Hf2TiSnZn2N2 (space group Amm2) / DFT (PBEsol) (remark: doubtful: the cell and its end members may not have kept one structure) / ΔH_mix relative to HfTiZnN (Cmcm) and HfSnZnN (Cmcm): 246.5 meV atom⁻¹